| crystal | space group | system | theory | result |
|---|---|---|---|---|
| triclinic W2KSbO8 | P-1 | - | r²SCAN | volume 15 Å³ per atom |
| orthorhombic IrLaCa2Sr | Cmcm | - | r²SCAN | width of the hyperbolic range of photon energy 0.00 eV; chroma C* 10; lightness L* 76; redness a* 5; yellowness b* 9; least plasma energy over polarisations 2.42 eV |
| monoclinic Nb2TaLu3O12 | C2/c | - | HSE06 | calculated band gap 5.2 eV |
| Sc2MoTc3 | P63/mmc | - | r²SCAN | shear modulus 46 GPa; Young's modulus 127 GPa |
| HfB2O5 | P1 | temperature: 300 | HSE06 | lattice thermal conductivity along c at 300 K by the Boltzmann equation in HSE06 20.82 W/(m K) |
| orthorhombic PdK2S2 | Immm | gap: HSE06, wavelength: 193, period: 100, width: 30, height: 150 | Meep, on PBEsol with the gap of HSE06 | wire-grid extinction ratio at 193 nm 34.0 dB; wire-grid transmittance at 193 nm 29 % |
| monoclinic InCs3Sb2 | C2/m | temperature: 300 | r²SCAN | lattice thermal conductivity in its best direction at 300 K by the Boltzmann equation in r2SCAN 0.24 W/(m K); mean lattice thermal conductivity with one isotope of each element at 300 K by the Boltzmann equation in r2SCAN 0.21 W/(m K); share of the heat-carrying phonons' scattering that is by four-phonon collisions at 300 K by the Boltzmann equation in r2SCAN 18.0 %; free path beyond which half of the heat is carried at 300 K by the Boltzmann equation in r2SCAN 8.0 nm; lattice thermal conductivity along a at 300 K by the Boltzmann equation in r2SCAN 0.23 W/(m K); lattice thermal conductivity along b at 300 K by the Boltzmann equation in r2SCAN 0.24 W/(m K) |
| trigonal InSbSe | P3m1 | - | HSE06 | calculated least direct gap 0.36 eV |
| monoclinic Al3YO6 | C2/m | temperature: 300, grain: 20 | Boltzmann equation in PET-MAD, on a structure that the potential relaxed and DFT didn't | share of the lattice thermal conductivity that is tunnelling between modes at 300 K by the Boltzmann equation in a learned potential 4.50 %; share of the heat-carrying phonons' scattering that is by four-phonon collisions at 300 K by the Boltzmann equation in a learned potential 3.2 %; free path beyond which half of the heat is carried at 300 K by the Boltzmann equation in a learned potential 14.4 nm; lattice thermal conductivity along a at 300 K by the Boltzmann equation in a learned potential 12.51 W/(m K); lattice thermal conductivity along b at 300 K by the Boltzmann equation in a learned potential 13.66 W/(m K); lattice thermal conductivity along c at 300 K by the Boltzmann equation in a learned potential 11.00 W/(m K) |
| NaPtGa2Al4 | P4/mmm | - | r²SCAN | magnetic moment 0.0 μB per atom |
| orthorhombic TaTiB2 | Pmmm | - | r²SCAN | shear modulus 205 GPa; Young's modulus 482 GPa |
| hexagonal InSc2P | P63/mmc | - | r²SCAN | formation energy -1.1 eV per atom |
| rhombohedral AlLaF6 | R-3m | - | HSE06, on the structure from r²SCAN | electronic permittivity in HSE06 2.40 |
| rhombohedral ordered WTe0.5Se0.75S0.75 | R3m | carriers: holes | full matrix elements in PBEsol, on HSE06's bands | hole mobility from full matrix elements 200 cm²/(V s) |
| rhombohedral SiB2S3 | R-3m | - | r²SCAN | density 1.23 g/cm³; energy above competing phases 30 meV/atom; cohesive energy 4.87 eV/atom; states at Fermi level 0.38 per eV per atom |
| monoclinic VSbO5 | P21/c | - | r²SCAN | magnetic moment 0.0 μB per atom |